Computed values

ωB97X-D3(BJ) gives gaseous Al(CH3CH(CH3)O)(CH3C(O)O)(CH3) a μ of 3.14 D.
ωB97M-V without VV10//ωB97X-D3(BJ) gives gaseous Cu(acac)(thf) (name: (acetylacetonato)(tetrahydrofuran)copper) a dipole moment μ of 4.42 D.